Calculated properties

Task: estimate the DFT (PBEsol) result for the intermetallic Ag7Zn2Ga2 (0 1 0) surface in Imm2 (film thickness 11.7 Å).
Answer: DOS near E_F (about ±0.2 eV) 0.288 states/eV per atom

Task: estimate the MEAM (force field) result for the intermetallic CoPd (11-20) surface in P-6m2 (film thickness 5.3 Å).
Answer: γ_surf 1.9 J/m2

Q: What does WC give for a neutral vacancy on the indium sublattice (V_In) (next to 1 In, 2 S and 1 Se) in a sheet of ordered InSe0.5S0.5 (32-site supercell)?
A: The total spin moment per cell is 0.982 μ_B and the maximum atom-resolved spin moment is 0.168 μ_B.

Q: What does EAM (force field) give for intermetallic Zr2Pt12CuAg in I4/mmm?
A: The volume is 16 Å3/atom.

Task: estimate the r²SCAN+D4 result for a neutral In-on-Se antisite (site 3 of 4) in InGa3Te2Se2 in P3m1 (48-atom cell).
Answer: total spin moment per cell 1 μ_B and maximum atom-resolved spin moment 0.123 μ_B

Q: What does DFT-LDA give for VPd2NiGe2 (vanadium palladium nickel germanide) in P21/m?
A: The DOS near E_F (about ±0.4 eV) is 0.619 states/eV per atom.

Q: What does r²SCAN+rVV10 give for As substituting for N (site 4 of 6) in NbW6CN6 in P3m1 (4.17% As) (remark: doubtful: the cells may differ in a second way, such as a distortion that only some of them made, so their differences needn't come from the stated change)?
A: The DOS near E_F (about ±0.4 eV) is 0.369 states/eV per atom.

Q: What does DFT-LDA give for a silver-for-palladium substitution (Ag_Pd) (12-fold site) in intermetallic MnPd5Ga in P4/mmm (1/20 substitution) (remark: doubtful: it includes the strain energy of another functional's geometry)?
A: The substitution energy is 0.1 eV.

Q: What does PET-MAD-S 1.6 (machine-learned potential) give for a neutral vacancy on the tantalum sublattice (V_Ta) (site 5 of 7) in ordered Ta0.8125Nb0.1875 in Amm2 (in the niobium-rich limit, using a cell of 32 atoms)?
A: The ΔE_f is 2.8 eV.

Q: What does DFT-LDA give for a slab model of the (100) surface of Rh2CoSe6 (rhodium cobalt selenide) (roughly 9 angstroms thick, using the ordered phase's crystallographic axes) (remark: doubtful: the average over energy may be far from the value at the Fermi level itself, and can even change the other way)?
A: The DOS near E_F (about ±0.2 eV) is 0.661 states/eV per atom.

Task: estimate the hybrid DFT (HSE06) result for the BaLaNiRuO6 (1 0 0) surface in I-4 (film thickness 8.3 Å).
Answer: electron affinity χ 4.1 eV

Q: What does optB88-vdW give for a gold-for-aluminum substitution (Au_Al) (next to 6 Al and 8 Ru) in intermetallic Ru2Al3 in I4/mmm (1/15 substitution) (remark: doubtful: it includes the strain energy of another functional's geometry)?
A: The substitution energy is 2.3 eV.

Task: estimate the PBEsol+D3 result for Cl substituting for S (next to 3 Mg and 1 Zn) in MgZn2S3 in P63mc (16.7% Cl) (remark: doubtful: the k-mesh, or the interpolation on it, may be too coarse).
Answer: total spin moment per cell 0.225 μ_B and maximum atom-resolved spin moment 0.023 μ_B

Task: estimate the DFT (PBEsol) result for a neutral vacancy on the hydrogen sublattice (V_H) in BaMgBiH (barium magnesium bismuth hydride) in P3m1 (32-atom host supercell, chemical potentials taken from the elemental phases).
Answer: ΔE_f 1.0 eV

Q: What does DFT (r2SCAN) give for a neutral iridium-on-zirconium antisite (Ir_Zr) in ZrIr5P (zirconium iridium phosphide) in P4/mmm (28-site supercell)?
A: The average outward displacement of the defect's nearest neighbors is -0.064 Å and the largest atomic shift in the host crystal is 0.086 Å.

Q: What does vdW-DF3-opt1 give for a lead-for-silicon substitution (Pb_Si) in Ca2Pd6Si (calcium palladium silicide) in R-3m (1/4 substitution)?
A: The DOS near E_F (about ±0.4 eV) is 0.253 states/eV per atom.